compound, symmetry, case, method, volume [Å³ per atom]
CdGa2O4, I-4, at 4 GPa, PET-OMat-S+D3(BJ) (machine-learned potential), 13.7